Calculations on the platinum bismuth phosphide Pt6Bi2P (I4/mmm) with DFT-PBE yield a net magnetic moment μ of 0.00 μB/atom. With rev-vdW-DF2, we obtain for TiSeS (P21/m) a net magnetic moment μ of 0.00 μB/atom. With DFT-r2SCAN, we obtain for YBi(PO4)2 (I-4m2) a net magnetic moment μ of 0.00 μB/atom. Calculations on the nickel bismuth arsenide Ni11Bi3As10 (P2_1/m) with DFT-r2SCAN yield a net magnetic moment μ of 0.00 μB/atom. Calculations on cubic perovskite barium tin oxide with DFT-r2SCAN yield a net magnetic moment μ of 0.00 μB/atom. Calculations on ScZr (P4/mmm) with DFT-r2SCAN yield a net magnetic moment μ of 0.00 μB/atom. With DFT-r2SCAN, we obtain for RhAuZn2 (P4/mmm) a net magnetic moment μ of 0.00 μB/atom. Calculations on Cu2BeSiS4 (Pnma) with r2SCAN+rVV10 yield a net magnetic moment μ of 0.00 μB/atom. Calculations on TlZr2BI2 (P-3m1) with DFT-r2SCAN yield a net magnetic moment μ of 0.00 μB/atom. Calculations on Rb4Zr6SbTe11 (Pm) with DFT-r2SCAN yield a net magnetic moment μ of 0.00 μB/atom. Calculations on lead(IV) oxide (PbO2) (Fm-3m) with r2SCAN+rVV10 yield a net magnetic moment μ of 0.00 μB/atom. With DFT-r2SCAN, we obtain for the Pa-Au-Al compound PaAu2Al (Fm-3m) a net magnetic moment μ of 0.00 μB/atom. With DFT-r2SCAN, we obtain for the iron cobalt boride Fe8Co15B6 (Fm-3m) a net magnetic moment μ of 1.52 μB/atom. Calculations on the copper aluminum iodide CuAlI4 (I-4) with r2SCAN+rVV10 yield a net magnetic moment μ of 0.00 μB/atom. With DFT-PBE, we obtain for D023-ZrGa3 a net magnetic moment μ of 0.00 μB/atom. With DFT-r2SCAN, we obtain for LaThB2C2 (C2/m) a net magnetic moment μ of 0.00 μB/atom. With DFT-r2SCAN, we obtain for the La-Lu-Ag-Pb compound LaLuAg2Pb2 (P3m1) a net magnetic moment μ of 0.00 μB/atom. Calculations on barium antimonate (BaSb2O6) (P-31m) with DFT-r2SCAN yield a net magnetic moment μ of 0.00 μB/atom. Calculations on thorium tritelluride (ThTe3) (P2_1/m) with r2SCAN+rVV10 yield a net magnetic moment μ of 0.00 μB/atom. With DFT-r2SCAN, we obtain for the potassium strontium iron arsenide KSrFe4As4 (P4/mmm) a net magnetic moment μ of 0.00 μB/atom. Calculations on the Ba-Au compound BaAu2 (P6/mmm) with DFT-r2SCAN yield a net magnetic moment μ of 0.00 μB/atom. With DFT-r2SCAN, we obtain for HoNi2P2 (I4/mmm) (remark: 4f moments left out) a net magnetic moment μ of 0.00 μB/atom. Calculations on rubidium tin trichloride (RbSnCl3) (Pnma) with r2SCAN+rVV10 yield a net magnetic moment μ of 0.00 μB/atom. Calculations on the strontium yttrium indium oxide Sr3YInO6 (R-3c) with DFT-r2SCAN yield a net magnetic moment μ of 0.00 μB/atom.